compound	space group	case	method	result
orthorhombic TiZrBe4	Immm	biaxially strained by +0.5% in the (001) plane	r2SCAN	density of states within about 0.2 eV of the Fermi energy 0.513 states/eV per atom; E(ε) − E(0) 0.547 meV/atom; ⟨σ∥⟩ (tension positive) 1.341 GPa
orthorhombic NiPtMoV	Pmmm	-	HSEsol	density of states within about 0.2 eV of the Fermi energy 0.641 states/eV per atom; mean carrier speed at the Fermi energy 3.797 10⁵ m/s